Task: estimate the vdW-DF2 result for Sc3GaN (space group Pm-3m).
Answer: density of states within about 0.2 eV of the Fermi energy 0.506 states/eV per atom

Task: estimate the HSE06 result for AlHfBi (space group P4/nmm, No. 129).
Answer: density of states within about 0.2 eV of the Fermi energy 0.252 states/eV per atom

Task: estimate the LDA result for Mo4GaGe (space group P4/mmm).
Answer: density of states within about 0.2 eV of the Fermi energy 0.729 states/eV per atom

Task: estimate the optB88-vdW result for Pd₂Ag₂Al (space group I4/mmm, No. 139) (+4.5% shear strain between [100] and [001]).
Answer: density of states within about 0.2 eV of the Fermi energy 0.277 states/eV per atom, E_strained − E_unstrained 5.471 meV/atom and shear stress 2.491 GPa

Q: What does r2SCAN give for NbVAu₈ (space group Cmmm, No. 65)?
A: The density of states within about 0.2 eV of the Fermi energy is 0.411 states/eV per atom, the spin polarisation in the vicinity of the Fermi level is -20.75 % and the largest atomic spin magnetic moment is 1.776 Bohr magnetons.

Task: estimate the HSEsol+SOC result for ordered LaTa₀.₅Nb₁.₅Au₂ (space group C222, No. 21).
Answer: density of states within about 0.2 eV of the Fermi energy 0.989 states/eV per atom

Task: estimate the HSE06 result for VGeAs (space group I4mm, No. 107) (on the lattice of NbGeAs) (remark: doubtful: the run may have ended in a false, metastable or unconverged electronic or spin state).
Answer: density of states within about 0.2 eV of the Fermi energy 0.260 states/eV per atom and mean carrier speed at the Fermi energy 3.011 10⁵ m/s

Q: What does MS2 give for Sr2RhAg (space group P4/mmm) (remark: doubtful)?
A: The density of states within about 0.2 eV of the Fermi energy is 0.292 states/eV per atom.

Task: estimate the HSE06 result for VGa (space group Cmcm, No. 63) (on the lattice of TaGa).
Answer: density of states within about 0.2 eV of the Fermi energy 0.241 states/eV per atom and mean carrier speed at the Fermi energy 3.396 10⁵ m/s

Task: estimate the LDA result for MnNi₃Ga₂ (space group P3̄m1, No. 164) (+1.5% biaxial strain in the (0001) plane).
Answer: density of states within about 0.2 eV of the Fermi energy 0.615 states/eV per atom, spin polarisation in the vicinity of the Fermi level -26.87 % and largest atomic spin magnetic moment 3.397 Bohr magnetons

Task: estimate the BEEF-vdW result for ordered Hf₀.₅Ti₀.₅SeTe (space group P3̄m1, No. 164) (+1.5% uniaxial strain along [11-20], other dimensions held).
Answer: density of states within about 0.2 eV of the Fermi energy 0.485 states/eV per atom, E_strained − E_unstrained 1.191 meV/atom and uniaxial stress (tension positive) 1.140 GPa

Task: estimate the TASK result for ordered In₀.₂₅Ga₀.₇₅Sb₀.₇₅As₀.₂₅ (space group Cm, No. 8).
Answer: density of states within about 0.2 eV of the Fermi energy 0.007 states/eV per atom